[r2SCAN meta-GGA] TaNaS₂O [#123] (remark: doubtful: it includes the strain energy of another functional's geometry): alloy formation enthalpy from the Pm3̄m parent compounds NaTaO₃ and NaTaS₃ = -41.24 meV atom⁻¹